DFT results

Compound; Symmetry; System; Theory; Remark; Result
adsorbed Cl2 on clean InP(110); -; coverage 0.68 per nm², reacted: split into Cl (on In) and Cl (on P), 1 Cl-Cl bond opened; HSE06-D3//r²SCAN+rVV10; "the same calculation in r2SCAN+rVV10 missed its lab check; other products may be lower"; reactive adsorption energy relative to the gas-phase molecule (negative = exothermic) -3.42 eV
β-Ga2O3 (C2/m) with Ta on 1.67% of the Ga sites (6.3×10²⁰ cm⁻³); -; periodic array of neutral dopants, site beside 6 O, at the undoped r2SCAN lattice, no spin-orbit coupling; TASK on r²SCAN geometries; not checked against measurements; "host-core-aligned shift of the valence band maximum (VBM) with doping -0.032 eV; VBM spectral weight 97 %; fraction of the valence band edge state on tantalum 0.0 %; valence band edge spin splitting (minority minus majority) 0.000 eV; host-core-aligned shift of the conduction band minimum (CBM) with doping 0.002 eV; spectral weight PKm(k) of the conduction band edge state 95 %"
SiOCH model surface of methylated a-SiO2 (2.8 Si-CH3/nm², 1.4 OH/nm²); -; reaction O-H* + MoCp2H2 → O-MoH2(C5H5)* + CpH (MoCp2H2 = bis(cyclopentadienyl)dihydridomolybdenum), 1.45 nm² cell; rev-vdW-DF2//r²SCAN+rVV10; "not checked against measurements; one patch of a glass that a learned potential made; the slab may have a lower form"; "reaction energy with the products still adsorbed, referenced to the separated reactants -0.20 eV; reaction energy between isolated reactants and isolated products 1.20 eV; E(separated products) − E(separated reactants), with the surface annealed 0.98 eV; ΔE_des (gaseous product) 1.40 eV"
amorphous multicomponent oxide with In, Ga and Zn cations in a mole ratio of 2:1:1; -; "Ga atom (with a share of the trapped electrons; neighbours O at 1.89, 1.90 and 1.96 Å; nearest metal In at 2.87 Å; 1.43 Å from the defect) at an O vacancy (charge 0; the missing O was bonded to 1 In, 1 Ga and 1 Zn; nearest metals Ga at 1.4 Å, In at 1.8 Å, Zn at 2.0 Å, In at 3.6 Å and In at 3.8 Å)"; LAK ΔSCF on r²SCAN geometries; "not checked against measurements; a learned potential made the glass"; Ga 2p core-level shift (CLS) from the mean Ga binding energy in the pristine film -0.55 eV
[WO(O2)2(H2O)2] species in an aqueous medium; -; "distorted pentagonal bipyramidal, singlet, ligand bound by 4 O; ligand, in any protonation state: peroxide"; B3LYP-D4/C-PCM with no outer waters; -; "shortest W–O bond distance to the ligand 1.935 Å; longest bond length from W to the ligand's O 1.965 Å; bond length R(W–O_oxo) 1.712 Å; distance from W to the nearest coordinated water oxygen 2.154 Å; longest W–water bond distance 2.333 Å"
anatase (titania); -; Ce_{Ti} defect; DD-RSH-CAM; -; "shortest Ce–O bond length, q = +4 2.06 Å; off-center displacement of Ce (charge state +4) 0.19 Å; shortest Ce–O bond length, q = +3 2.08 Å; off-center displacement of Ce (charge state +3) 0.07 Å; shortest Ce–O bond length, q = +2 2.09 Å; off-center displacement of Ce (charge state +2) 0.07 Å"
a-InGaZnO4 (cooling rate 270 K/ps); -; "O atom (bonded to 2 In and 1 Zn; 3.63 Å from the defect) at an O vacancy (charge +2; the missing O was bonded to 2 In and 1 Ga; nearest metals Ga at 1.9 Å, In at 2.4 Å, In at 2.6 Å, Ga at 3.5 Å and Ga at 3.5 Å)"; HSE06 on r²SCAN geometries; "such values missed their lab check; a learned potential made the glass"; NQCC C_Q for ¹⁷O 5.48 MHz
H-passivated Si(111); -; neutral P atom on Si's site, 1.15 nm² cell; HSE06-D3(BJ)//r²SCAN+rVV10; r2SCAN+rVV10 missed its lab check; "segregation energy from the eighth atomic layer to the top atomic layer (negative if favourable) 0.16 eV; segregation energy from the eighth atomic layer to the second atomic layer (negative if favourable) -0.03 eV; segregation energy from the eighth atomic layer to the third atomic layer (negative if favourable) 0.01 eV; segregation energy from the eighth atomic layer to the fourth atomic layer (negative if favourable) 0.01 eV; segregation energy from the eighth atomic layer to the top atomic layer, with that site's H gone to the gas as ½ H2 (negative if favourable) -0.53 eV"
wurtzite GaN with 12.5% Ca and 12.5% Si on the cation sublattice; -; stress-free, one quasi-random Ga36Ca6Si6N48 cell, uniform polarization reversal through the layered hexagonal structure; r²SCAN; not checked against measurements; "energy barrier for polarization reversal 421.3 meV per formula unit; reaction energy of polarization switching, E_final − E_initial, without dopant rearrangement -3.8 meV per formula unit; half of the polarisation reversal 2P_s along the c-axis 129.2 μC/cm2"
Re-doped Σ9 (221)[1-10] symmetric tilt grain boundary in bcc Mo; -; one solute atom per 0.89 nm²; r²SCAN; this method missed its lab check; E_seg at the most favorable segregation site, relative to a substitutional site in bulk Mo (negative if bound) -0.51 eV
bare RuAl (110) substrate; -; "surface Ru atom (bonded to 6 Al and 4 Ru, and to Mo of the adsorbate; level with the adsorbate-free surface's top heavy atom) beside reacted MoOCl4 (split into Cl3MoO (on Al and Ru) and Cl (on Al and Ru)), coverage 1.00 per nm²"; r²SCAN+rVV10; other products may be lower; "minimum Ru–Al bond length 2.53 Å; longest Ru–Al bond 2.77 Å; minimum Ru–Ru bond length 2.69 Å; max. Ru-Ru bond distance 3.04 Å; Ru(surface)-Mo(adsorbate) bond distance 2.30 Å"
bare (110) face of tungsten; -; "reaction HfCp(NMe2)3 → C11H22HfN3* + H* (by C-H scission; HfCp(NMe2)3 = (cyclopentadienyl)tris(dimethylamido)hafnium) at a full inhibitor layer of methanethiol (bound by MeSH → CH3S* + ½ H2; 8.1 per nm²), 1.48 nm² cell, gas at 10 Pa"; transition-state theory on rev-vdW-DF2//r²SCAN+rVV10; "not checked against measurements; a product has no bond to the surface, and might desorb; with estimated vibrations"; lg(k_rev/s⁻¹), T = 250 °C -3.5
cobalt monoaluminide; Pm-3m; freestanding NW (wire axis ∥ [111], D = 1.26 nm), 54 atoms per repeat, as Al27Co27, 300 K, current along the wire; PBEsol; "not checked against measurements; functionals differ widely on its moments; the k-mesh may miscount a channel"; "ballistic-limit conductance (chemical potential shift Δμ = -0.2 eV) 9.39 G₀; ballistic-limit conductance (chemical potential shift Δμ = -0.1 eV) 6.85 G₀; ballistic-limit conductance (chemical potential shift Δμ = +0.1 eV) 8.40 G₀; ballistic-limit conductance (chemical potential shift Δμ = +0.2 eV) 7.24 G₀"
the gas-phase dissociative electron attachment e⁻ + InMe(NiPr2) → In(NiPr2) + CH3⁻; -; -; B2GP-PLYP-D3(BJ)//ωB97X-D3(BJ); not checked against measurements; 0 K thermochemical limit for the reaction 0.65 eV
HfO2 (Pca2₁) doped with Si at 6.25% of the cation sublattice; -; (001) film at -2% biaxial strain, one quasi-random Hf30Si2O64 cell, uniform polarization reversal with the polar and spacer layers swapping roles; r²SCAN; "the same calculation in r2SCAN+rVV10 missed its lab check; real films switch at far lower fields"; "ideal coercive field from the steepest point of the switching energy profile, forward 13.3 MV/cm; theoretical intrinsic coercivity from the steepest slope of the polarization-reversal path, backward 13.2 MV/cm"
Nb2Se3; P21/m; r2SCAN structure, axes b < a < c; r²SCAN+SOC + Boltzmann transport with a constant mean free path; not checked against measurements; "orbital contribution to the transverse MR ratio (3-axis avg., B·λ = 100 T·nm) 3.1 %; orbital contribution to the transverse MR ratio (3-axis avg., B·λ = 1000 T·nm) 80 %; relative resistivity change from orbital motion in a longitudinal magnetic field, averaged over three axes at Bℓ = 100 T nm 1.5 %; relative resistivity change from orbital motion in a longitudinal magnetic field, averaged over three axes at Bℓ = 1000 T nm 30 %"
indium gallium oxide (amorphous, 2 In per 1 Ga); -; O atom (bonded to 1 In and 2 Ga at 1.84 to 2.18 Å), defect-free, quenched sample 1; r²SCAN; "such values missed their lab check; a learned potential made the glass"; "NQCC C_Q for ¹⁷O 3.87 MHz; η (EFG) 0.54"
diamond cubic elemental silicon; -; F_{i}–Zn_{Si} complex, charge 0, spin 1/2, about Cs symmetry, nucleus: Zn with 1 F at 2.07 Å and 3 Si at 2.32 to 2.51 Å, part of the defect, 2.51 Å from the atom with the most spin; r²SCAN on HSE06 geometries; -; "CQ(⁶⁷Zn) -46.4 MHz; ∫(ρ↑ − ρ↓) dV over the atom's Voronoi cell 0.115 electrons"
MoO(HO2)(O2)2(H2O)⁻ (aq); -; "roughly pentagonal bipyramidal, singlet, ligand bound by 5 O, protonated at O; ligand, in any protonation state: peroxide"; ωB97M-V/SMD//B3LYP-D4 with no outer waters; -; "IAO-derived charge on the molybdenum atom 1.81 e; mean q_IAO per O2 ligand -0.90 e; IAO fragment charge of the HO2 ligand -0.51 e; IAO fragment charge of coordinated H2O 0.08 e; q_IAO(O_oxo) -0.57 e; highest IAO charge on any H atom 0.421 e"
gas-phase dissociative ionization e⁻ + Ir(EtCp)(CO) → Ir(EtCp) + CO⁺ + 2 e⁻; -; -; PBE0-D3(BJ)//ωB97X-D3(BJ); "not checked against measurements; a ground state's spin is unsure"; 0 K thermochemical limit for the reaction 17.11 eV
amorphous Al2O3 with 7.2×10¹⁴ OH/cm²; -; "reaction [C6H5N]H* + MoCp2H2 → [C6H5N]MoH(C5H5)2* + H2 (MoCp2H2 = bis(cyclopentadienyl)dihydridomolybdenum) at a full inhibitor layer of aniline (bound by aniline + OH* → C6H6N* + H2O; 4.5 per nm²), 1.11 nm² cell"; HSE06-D3(BJ)//r²SCAN+rVV10; "not checked against measurements; from a constrained structure, not a true saddle; one patch of a glass that a learned potential made; the slab has a lower form"; "saddle-point energy relative to the isolated reactants 6.05 eV; ΔE‡ (from the adsorbed state) 6.60 eV"
gallium(III) arsenide; F-43m; under a constant hydrostatic tension of 2 GPa, in shear on (111) along [11-2], other stresses relaxed, stress and strain counted from the hydrostatic state; r²SCAN; -; "Cauchy shear stress τ under 42% shear deformation 6.57 GPa; Cauchy shear stress τ under 45.5% shear deformation 6.55 GPa; Cauchy shear stress τ under 49% shear deformation 6.46 GPa; Cauchy shear stress τ under 52.5% shear deformation 6.33 GPa"
polar orthorhombic (Pca21) ZrO2 with Zn on 3.12% of the cation sites and W on 3.12% of the cation sites; -; stress-free, one quasi-random Zr30ZnWO64 cell; HSE06; -; "mean static relative permittivity at constant strain 26.4; clamped static relative permittivity along a (long axis) 21.7; static dielectric constant along b at fixed strain 28.4; static k value along the polar c axis at fixed strain 29.2"
C at the 70° (10 -6 -4 1)/(8 -6 -2 -9) asymmetric GB in hcp Ru; -; lowest arrangement found, 3.97 solute atoms per nm²; r²SCAN + Landauer transport; "this method missed its lab check on pure metals' clean boundaries; the solute changed the boundary's structure"; "solute-induced increase in specific grain boundary resistance 0.018 fΩ m²; RA product 0.778 fΩ m²; R̄ (incident from (10 -6 -4 1) grain) 52.2 %; R̄ (incident from (8 -6 -2 -9) grain) 58.0 %; Landauer conductance divided by cross-sectional area 0.7084 ×10¹⁵ S/m²"